When a surface C atom (bonded to H and 3 Si; level with the adsorbate-free surface's top heavy atom) beside reacted MeOH (split into CH3O (on Si) and H (on C)) on bare 4H-SiC(11-20) (coverage 0.93 per nm²) is calculated with PBEsol ΔSCF on r2SCAN+rVV10 geometries (remark: other products may be lower), the C 1s core ionization energy (relative to the vacuum level of the surface with no adsorbate, calibrated using one experimental peak) is 288.98 eV and the C 1s chemical shift referenced to the substrate's own C 1s line is 0.88 eV.